Calculated properties

According to DFT-LDA, Ga2In2N3As in P3m1 (external pressure of 3 GPa) (remark: doubtful: the k-mesh, or the interpolation on it, may be too coarse) has a density of states within about 0.2 eV of the Fermi level of 0.206 states/eV per atom.